r²SCAN+rVV10 gives anatase-phase TiO2 with 1 Sr substituted for Ti and 2 H inserted interstitially in a cell of 8 formula units (most stable configuration found, fully relaxed cell, P2 symmetry) (remark: not checked against measurements) a shortest lattice parameter of 3.755 Å, a middle value of the three lattice constants of 3.755 Å, a maximum lattice parameter of 10.644 Å, a volume per formula unit of 37.51 Å^3 and a Δr_max from ideal atomic positions of 1.00 Å.
r²SCAN+rVV10 predicts that restructured clean β-Ga2O3(010) after a surface uptake of 2.9 HF nm⁻² (lateral cell area of 1.37 nm²) (remark: a rebuilt layer, which a real surface needn't reach; from a provisional projection) has a mean F-Ga ICOHP for added fluorine bonded to 1 Ga of -6.53 eV and an average F–Ga ICOBI of added F atoms coordinated to 1 Ga of 0.59.
r²SCAN+rVV10 gives a single Mo adatom on two layers of pseudomorphic Ru on Ir(111) (remark: not checked against measurements; the program warned about an electronic state; the added element's arrangement is assumed) a hopping barrier along the easiest diffusion direction of 0.579 eV.
LC-ωPBE-D3(BJ)/SMD//B3LYP-D4 with no outer waters gives the aqueous conversion of [MoO2(C2H4NO2)(OH)(H2O)] (distorted octahedral, singlet, ligand bound by 1 O on N and 1 carbonyl O, protonated at amide N) to [MoO2(C2H4NO2)(OH)] (square pyramidal, singlet, ligand bound by 1 O on N and 1 carbonyl O, protonated at amide N) (balanced by liquid water; ligand, in any protonation state: acetohydroxamate) (remark: not checked against measurements) a standard free energy change ΔG° at 25 °C of -2.5 kJ/mol.
RPBE//r²SCAN+rVV10 gives the etch step *AlCl + *Cl → AlCl2(g) (the Al is an adatom, and takes Cl from the terrace) on RuAl(110) at a terrace Cl density of 6.0 per nm² (lateral cell area of 1.00 nm²) (remark: not checked against measurements; its electronic state is in doubt; r2SCAN+rVV10's magnetism here may be an artefact) a kinetic barrier of 0.13 eV and a reverse barrier from the adsorbed products of 0.15 eV.
HSE06-D3(BJ)//r²SCAN+rVV10 predicts that the etch step *Al + *OH + HF(g) → *Al-F + H2O(g) (HF turning OH into H2O; once the site has reacted with 1 HF) on Al2O3(0001) (α phase, bare surface) (lateral cell area of 1.37 nm²) (remark: not checked against measurements; a surface atom is also pulled from its site) has an energy of reaction between the separated reactants and the separated products of 1.73 eV and an energy of the adsorbed product state with respect to the separated reactants of 0.46 eV.
PBEsol on r²SCAN geometries predicts that Al impurity in Ti2N in P42/mnm, no. 136 (chemical-potential range limited by precipitation of the pure elements or by vacancies forming spontaneously, without other compounds as competing phases) (remark: not checked against measurements) has an equilibrium activation energy for diffusion by the interstitial mechanism, relative to its most stable site (Ti-rich limit) of 2.72 eV and an equilibrium activation energy for diffusion by the interstitial mechanism, relative to its most stable site (N-rich limit) of 4.93 eV.
RPA@PBEsol//r²SCAN+rVV10 predicts that AlCl3 adsorbed on bare AlN(10-10) (coverage 1.08 per nm², intact) (remark: not checked against measurements; counts from the monomer, though the vapour can be largely dimers; at best metastable, as a reacted form is lower in r2SCAN+rVV10) has an adsorption energy (negative if bound) of -3.81 eV.
optB88-vdW//r²SCAN+rVV10 gives the reaction aniline → NHPh* + H* (by N-H scission, opening one of the surface's Si-O bonds) on α-cristobalite SiO2(101) surface with a single-silanol density of 4.9 nm⁻² (lateral cell area: 1.63 nm²) (remark: r2SCAN+rVV10 missed its lab check on barriers) an activation barrier relative to the adsorbed state of 2.13 eV and an ETS − E(separated reactants) of 1.19 eV.
HSE06 on r²SCAN geometries gives a Zn atom (bonded to 4 O; 3.81 Å from the defect) at an O vacancy holding one H (charge +1; as H on metal; the missing O was bonded to 2 In and 1 Ga; nearest metals Ga at 1.5 Å, In at 2.2 Å, In at 2.7 Å, Ga at 3.5 Å and Ga at 3.6 Å) in InGaZnO4 (amorphous, quench rate = 270 K/ps) (remark: such values missed their lab check; a learned potential made the glass) a nuclear quadrupole coupling constant C_Q of ⁶⁷Zn of -22.6 MHz.
B2GP-PLYP-D3(BJ)//ωB97X-D3(BJ) predicts that the gas-phase dissociation SnCl3(OPh) → SnCl2(OPh) + Cl (remark: not checked against measurements; spin-contaminated) has an energy required to break the bond at T = 0 K of 3.38 eV.
scalar-relativistic LDA gives an isolated neutral La–Bi atom pair (lowest-lying state found, central collision (b = 0), energy in the centre-of-mass frame) (remark: not checked against measurements; lacks spin-orbit coupling, which matters here) a minimum approach distance at an energy of 1 eV of 2.169 Å, a minimum approach distance at an energy of 3 eV of 2.088 Å, a minimum approach distance at an energy of 10 eV of 1.911 Å, a minimum approach distance at an energy of 30 eV of 1.665 Å and a minimum approach distance at an energy of 100 eV of 1.342 Å.
r²SCAN+rVV10//rev-vdW-DF2 gives the reaction NH* + O* → OH* + N* on Ru(0001) (remark: the same calculation in rev-vdW-DF2 missed its lab check) an activation barrier from reactants adsorbed at infinite separation of 1.83 eV.
a collision-limit estimate on ωB97M-V//PBE0-D3(BJ) predicts that the gas-phase reaction Li(OMe) → Li + OMe (remark: not checked against measurements) has a maximum possible log10 k∞ at 200 °C, k∞ in s⁻¹ of -24.6, a maximum possible log10 k∞ at 300 °C, k∞ in s⁻¹ of -17.5 and a maximum possible log10 k∞ at 400 °C, k∞ in s⁻¹ of -12.4.
r2SCAN meta-GGA gives Ag at the Σ13 (431)[-111] STGB in bcc Mo (replacing Mo at the most open boundary site, coverage of one solute atom per 1.01 nm²) (remark: this method missed its lab check) an E_seg relative to a substitutional site in bulk Mo (negative if bound) of -0.73 eV.
r²SCAN+rVV10 gives the surface of amorphous HfO2, initially clean, with HCl adsorbed at an areal density of 7.5 nm⁻² (lateral cell area of 1.20 nm²) (remark: a rebuilt layer, which a real surface needn't reach; from a provisional projection; one patch of a glass that a learned potential made) a mean H-O ICOHP for added hydrogen bonded to 1 O of -9.08 eV and an average H–O ICOBI of added H atoms coordinated to 1 O of 0.75.
r²SCAN-D4//ωB97X-D3(BJ) predicts that the gas-phase ion-pair formation e⁻ + SiHFBr → SiHF⁺ + Br⁻ + e⁻ (remark: not checked against measurements) has a thermochemical onset at 0 K of 8.96 eV.
scalar-relativistic MP2 gives an isolated neutral Sc–Ga atom pair (lowest electronic state found, classical scattering, repulsive part of the potential, vs. center-of-mass energy) (remark: not checked against measurements) a σm at 100 eV of 3.64 Å², a σm at 300 eV of 2.13 Å², a σm at 1000 eV of 1.07 Å² and a σm at 3000 eV of 0.545 Å².
DFT (PBEsol) predicts that polar orthorhombic (Pca21) Hf0.5Zr0.5O2 with Er on 6.25% of the cation sites and compensating vacancies on 1.56% of the O sites ((001) film at -2% biaxial strain, one quasi-random Hf15Zr15Er2O63 cell, single domain, axis 1 the long one and 3 along the polarization as counted from fluorite) (remark: not checked against measurements) has a stiffness matrix element C11 of 420 GPa, a stiffness matrix element C22 of 380 GPa, a stiffness matrix element C33 of 401 GPa, a stiffness matrix element C23 of 145 GPa, a stiffness matrix element C13 of 141 GPa and a stiffness matrix element C12 of 194 GPa.
r2SCAN meta-GGA gives polar orthorhombic (Pca21) ZrO2 with Nd on 6.25% of the cation sites and compensating vacancies on 1.56% of the O sites ((111) film, εxx = εyy = 0%, single SQS cell (Zr30Nd2O63)) (remark: not checked against measurements) a lattice constant a of 5.306 Å, a lattice parameter b of 5.098 Å and a lattice constant c of 5.142 Å.
r²SCAN+rVV10 predicts that tetragonal (P42/nmc) Hf0.5Zr0.5O2 with Y on 12.5% of the cation sites and compensating vacancies on 3.12% of the O sites (clamped to the polar phase's (001) plane at +2% biaxial strain, in its own lowest orientation, one quasi-random Hf14Zr14Y4O62 cell) (remark: this method missed its lab check; the tetragonal cell is distorted, and is tetragonal only on average) has a direction-averaged clamped-strain static permittivity of 30.0, an out-of-plane static permittivity at fixed strain, fourfold axis in plane of 32.4, a lowest principal clamped static permittivity ε^S of 23.4, an intermediate principal value of the clamped static dielectric tensor of 31.6 and a greatest principal value of the static relative permittivity tensor at zero strain change of 34.8.
r²SCAN+rVV10 predicts that CH2F2 on clean W(110) (molecularly adsorbed at 0.88 per nm²) has a Bader charge on the adsorbate (net, positive for electron loss) of -0.06 e and an adsorption-induced work function change of -0.74 eV.
scalar-relativistic CCSD(T) predicts that a pair of neutral N atoms in vacuum (lowest-lying state found, measured from the free-atom dissociation limit) (remark: not checked against measurements) has an interaction energy ΔE_int at 0.7 Å of 24.65 eV, an interaction energy ΔE_int at 0.8 Å of 4.742 eV, an interaction energy ΔE_int at 0.9 Å of -4.713 eV and an interaction energy ΔE_int at 1 Å of -8.578 eV.
CCSD(T)//ωB97X-D3(BJ) predicts that the CrO2H⁻ + H dissociation channel of electron attachment to an isolated CrO2H2 molecule (remark: not checked against measurements; some of this molecule's thresholds have a large triples correction) has a thermochemical onset at 0 K of -0.49 eV.